Simulation summary

| formula | symmetry | case | theory | remark | result |
|---|---|---|---|---|---|
| reaction MoHCp(CO)3* → MoH(cyclo[CCHCHCHCH])(CO)3* + H* on Mo(110) precovered with 11.4 H per nm² | - | 1.75 nm² surface supercell | r2SCAN+rVV10//rev-vdW-DF2 | the same calculation in rev-vdW-DF2 missed its lab check on clean surfaces' barriers; the barrier may be far too high, as the path may not begin at the reactant's lowest pose; it binds differently on the clean surface | E$_{TS}$(covered) − E$_{TS}$(clean), both relative to the gas phase 1.06 eV |
| the reaction Rh(acac)3* → Rh(CH3C(O)CHC(CH2)O)(acac)2* + H* on Rh(211) precovered with 5.6 NH per nm² | - | 1.78 nm² cell, acac: acetylacetonate | harmonic transition-state theory on rev-vdW-DF2 | this method missed its lab check on clean surfaces' barriers; may be too fast, as any rise to the separated fragments isn't counted | log10 of the forward rate constant in s⁻¹ at 200 °C 5.8; log10 of the forward rate constant in s⁻¹ at 300 °C 6.8; log10 of the forward rate constant in s⁻¹ at 400 °C 7.5 |
| (10-10) surface of β-phase Si$_{3}$N$_{4}$, originally clean, then O-substituted (2 N replaced by 3 O, 3.0 per nm²) | - | recoil ejection of SiO from the surface, SiO (bridging ligands included) given a 13.9 eV kick normal to and out of the surface, 2 Si-N, 1 Si-O and 1 O-Si bonds to the surface, Si lying 0.88 Å below the top atom, 1.32 nm² lateral cell, 0 K, one MD run, desorbing fragment = kicked atoms with retained ligands, minus any that broke loose | r2SCAN molecular dynamics | - | peak restoring force F$_{max}$ on the ejecting fragment 9.31 eV/Å; height gained by the departing fragment at the maximum pull-back force 0.53 Å |
| GaAlAs$_{2}$ (space group P-4m2) with 6.25% of the As atoms replaced by Si (1.4×10²¹ cm⁻³) | - | ordered alloy, neutral dopants in a periodic supercell, undoped r2SCAN lattice parameters, without SOC | LAK on r2SCAN geometries | the same calculation in HSE06 missed its lab check | upward shift of the absorption onset energy 0.201 eV; hole optical effective mass 0.518 m_e; unscreened plasma frequency 1.91 eV |
| alpha-cristobalite SiO$_{2}$ (101) surface carrying 4.9 × 10¹⁴ single silanols/cm² | - | band of the symmetric C-H stretch of CH3 bonded to N (6 modes per cell) at the reacting site after the step O-H* + HfCp(NMe2)3 → O-Hf(NMe2)3* + CpH, 1.6 nm² supercell | r2SCAN+rVV10 | such values missed their lab check in r2SCAN+rVV10; the product may have lower forms | harmonic freq. (intensity-weighted avg.) 2940 1/cm; fundamental frequency in the Morse oscillator model 2807 1/cm; harmonic frequency ω of the deuterated analog (D for H) 2113 1/cm |
| amorphous In-Ga-Zn-O (In:Ga:Zn = 2:3:1) | - | O atom (neighbours Zn at 2.03 Å (which has 5 O), In at 2.11 Å (6 O), In at 2.12 Å (5 O), In at 2.34 Å (6 O)), defect-free, melt-quenched sample 7, broadened by 1 eV, energy scale aligned to the experimental peak of ZnO | r2SCAN with half a core hole | not checked against measurements; a learned potential made the glass | O K-edge absorption intensity at the top of peak 1 of 4 (as a cross section) 1.16 Mb; O K-edge absorption cross section at the 2nd of 4 peaks 1.07 Mb; O K-edge XAS peak height (absolute cross section, 3rd of 4 peaks) 0.92 Mb; oxygen K-edge X-ray absorption cross section at peak 4 of 4 0.39 Mb |
| interstitial H near the interface of amorphous Al2O3 on SnO(001) | - | 0.4 Å into the amorphous Al2O3 from interface 1, bonded to 1 O at charge +1, bonded to 1 Sn at charge -1, Fermi level at the VBM of SnO, against H2 molecules | HSE06+D3(BJ) | one site in one model; not checked against measurements | ΔE$_{f}$, charge state +1 -0.30 eV |
| thermal ALD of W on the W(110) surface from alternating pulses of WCl$_{5}$ and 1,3-cyclohexadiene (CHD) | - | doses: 10 Pa for 2 s then 100 Pa for 10 s, with 5 s purges, chd: 1,3-cyclohexadiene | a mean-field microkinetic model on rev-vdW-DF2 (worse than guessing on published processes) | this model missed its lab check; no growth of W; that may be false, as this functional puts deposition too far uphill | net areal density of W atoms added per cycle at 100 °C 0.00 atoms/nm²; net areal density of W atoms added per cycle at 300 °C 0.00 atoms/nm²; net areal density of W atoms added per cycle at 400 °C 0.00 atoms/nm² |
| monoclinic ZrO$_{2}$ | - | N$_{\mathrm{O}}$-Ga$_{\mathrm{Zr}}$ associate, charge -1, spin 1/2, on the O site with 3 Zr at a mean 2.09 Å, about C1 symmetry, nucleus: Zr with 6 O at 2.04 to 2.27 Å and 1 N at 2.20 Å, 2.2 Å from the atom with the most spin | HSE | this charge is never the stable one; the isotropic part is numerically unsure by about 3 MHz; the isotropic part lacks core polarization | ⁹¹Zr Fermi contact term A$_{iso}$ 15.4 MHz |
| amorphous In-Ga-O with In:Ga = 1:1 | - | In atom (bonded to 5 O; 2.67 Å from the defect) at an O vacancy (charge +2; the missing O was bonded to 3 In; nearest metals In at 2.7 Å, In at 2.7 Å, Ga at 2.8 Å, In at 2.9 Å and In at 3.2 Å) | LAK on r2SCAN geometries | such values missed their lab check, which had only other elements; a learned potential made the glass | ¹¹⁵In C_Q -195 MHz |
| Cd-doped wurtzite ZnO with Cd on 8.33% of cation sites | - | (0001) epitaxial film, +3% biaxial strain, alloy modeled by one Zn$_{44}$Cd$_{4}$O$_{48}$ SQS | r²SCAN | not checked against measurements | ε$_{⊥}$^S (static, E ⊥ c) 9.79; static k value along c at fixed strain 10.90 |
| aqueous cleavage of the Sn-O bond of Sn(OH)$_{3}$-OSn(OH)$_{2}$CH$_{3}$ (a cluster model of a tin-oxo resist) by HF$_{2}$⁻ | - | 3 added explicit waters, c(etchant) = 1 mol/L, via initial addition of the new group to the metal | r2SCAN-D4/SMD//B3LYP-D4 | this method missed its lab check; includes the metal's uptake of water; the metal may hold too few waters; forms with a further bridge, which can be much lower, were left out | complexation free energy at 25 °C (reactant complex minus separated reactants) -52.7 kJ/mol; Gibbs free energy change at 25 °C from the separated reactants to transition state 1 (Sn-F bond-forming step) -34.7 kJ/mol; free energy of intermediate 1 (bond not yet cleaved, new ligand other than water bound to the metal) at 25 °C with respect to the separated reactants -94.6 kJ/mol; Gibbs free energy change ΔG on going from the separated reactants to the second TS (Sn–F bond formation) at 25 °C -51.1 kJ/mol; ΔG(IM2) relative to isolated reactants (bond unbroken, new metal-bound group other than H₂O, T = 25 °C) -107.4 kJ/mol; Gibbs energy ΔG of the Sn–O bond-breaking transition state TS3 at 25 °C referenced to infinitely separated reactants -63.5 kJ/mol |
| amorphous In-Ga-Zn-O (In:Ga:Zn = 1:3:6) | - | O atom (bonded to 1 In and 2 Zn; to 1 In and 3 Zn without the defect; 1.85 Å from the defect) at an O vacancy (charge +2; the missing O was bonded to 2 Ga and 1 Zn; nearest metals Ga at 1.8 Å, Zn at 1.9 Å, Ga at 2.7 Å, In at 3.1 Å and Zn at 3.1 Å) | LAK on r2SCAN geometries | such values missed their lab check; a learned potential made the glass | C_Q (e²qQ/h) of ¹⁷O 4.00 MHz |
| dissociation of CCHCHCHC* into CCHCCHC* and H* on the Si-terminated TiSi(210) surface (lattice parameters b < c < a) | - | - | optB88-vdW//rev-vdW-DF2 | the same calculation in rev-vdW-DF2 missed its lab check | activation energy (E$_{a}$) relative to the adsorbed reactant state 1.24 eV |
| an O vacancy near the interface of orthorhombic HfO2(100) on amorphous SiO2 | - | 5.0 Å into the amorphous SiO2 from interface 1, total charge 0, reaction: Si-Si + H2O → Si-OH + H-Si | RPBE | one path at one site in one model; may include a change elsewhere in the stack; the products have a lower arrangement; not checked against measurements | reverse energy barrier 2.28 eV |
| amorphous In-Zn-O with In:Zn = 1:2 | - | In atom (bonded to 6 O; 3.68 Å from the defect) at an O vacancy (charge 0; the missing O was bonded to 1 In and 3 Zn; nearest metals Zn at 1.6 Å, In at 1.6 Å, Zn at 2.2 Å, Zn at 2.8 Å and In at 3.3 Å) | HSE06 on r2SCAN geometries | such values missed their lab check, which had only other elements; a learned potential made the glass; it may ionize in a larger cell | ¹¹⁵In C_Q -106 MHz |
| amorphous In-Ga-Zn oxide (In:Ga:Zn = 3:2:1) | - | Ga atom (bonded to 4 O; 3.41 Å from the defect) at interstitial H (charge +1; as a hydroxyl; nearest metals Ga at 2.4 Å, In at 2.6 Å, Ga at 2.7 Å, Ga at 2.7 Å and In at 3.2 Å) | r²SCAN | such values missed their lab check; a learned potential made the glass; the sign means little, as η is near 1 | ⁷¹Ga quadrupole coupling constant (C_Q) -23.1 MHz; electric-field-gradient (EFG) asymmetry η 0.96 |
| the reaction BHN(C(CH3)(NCH3))(CH3)* → BN(C(CH3)(NCH3))(CH3)* + H* on Ru(10-11) | - | - | rev-vdW-DF2 | not checked against measurements | ΔE of reaction with adsorbates at infinite separation -0.48 eV |
| amorphous Ga-Zn-O with Ga:Zn = 2:1 | - | O atom (bonded to 2 Ga and 1 Zn; 3.01 Å from the defect) at an O vacancy (charge +2; the missing O was bonded to 2 Ga and 1 Zn; nearest metals Zn at 1.9 Å, Ga at 2.5 Å, Ga at 2.8 Å, Ga at 2.8 Å and Ga at 3.2 Å) | r²SCAN | such values missed their lab check; a learned potential made the glass | C_Q (e²qQ/h) of ¹⁷O 5.72 MHz; electric-field-gradient (EFG) asymmetry η 0.47 |
| HfO2 on Si(001) | - | O atom (bonded to 3 Hf at 2.02 to 2.08 Å; 2.7 Å from the defect's centre; 3.5 Å into the amorphous HfO2 from the interface) at an O vacancy (charge +2; 5.3 Å into the amorphous HfO2 from the interface) in a stack | r2SCAN ΔSCF on HSE06 geometries | atoms' shifts narrowly missed their lab check; one small model of the interface; includes a wider rearrangement of the stack; atoms move off their sites; the defect has rebonded away from its first site; not converged with the cell's size | O 1s CLS vs. mean BE inside defect-free a-HfO$_{2}$ 0.47 eV |
| 4H-SiC | P63mc | interstitial Mo, 4H polytype, charge +1, spin 1/2, about C3v symmetry, nucleus: Mo with 6 Si at 2.19 to 2.57 Å and 6 C at 2.19 to 2.31 Å, part of the defect and with the most spin | DD-PBE0 on HSE06 geometries | - | Voronoi spin population of the atom 0.576 electrons |
| hydrolysis of the Si–O bond of Si(OH)$_{2}$F-OH in aqueous solution | - | associative reaction in pure water with 3 more waters included explicitly | ωB97M-V/SMD//B3LYP-D4 | this method missed its lab check; in ωB97M-V/SMD it lies below a neighboring minimum, so is no barrier from that side | ΔG(separated reactants → H-transfer TS3) at 25 °C 43.0 kJ/mol |
| polar orthorhombic (Pca21) Hf0.5Zr0.5O2 with La on 6.25% of the cation sites, compensating vacancies on 1.56% of the O sites and uncompensated vacancies on 1.56% of the O sites | - | stress-free, one quasi-random Hf15Zr15La2O62 cell, uniform polarization reversal through the tetragonal structure | GGA-PBEsol | not checked against measurements; an electronic state is unsure | ferroelectric switching barrier 60.3 meV per formula unit; ΔE between final and initial polarization states, E$_{final}$ − E$_{initial}$, with dopants kept on their original sites 44.5 meV per formula unit |
| diamond cubic Si | Fd-3m | Sn$_{\mathrm{Si}}$-S$_{\mathrm{Si}}$ associate, charge +1, spin 1/2, about C3v symmetry, nucleus: S with 3 Si at 2.41 to 2.42 Å and 1 Sn at 2.65 Å, part of the defect, 2.41 Å from the atom with the most spin | HSE | probably depends on the cell's size; the isotropic part lacks core polarization | smallest-magnitude principal value of the ³³S hyperfine tensor 303 MHz; sulfur-33 hyperfine interaction principal value of second-largest magnitude 303 MHz; ³³S principal hyperfine coupling constant of largest magnitude 307 MHz |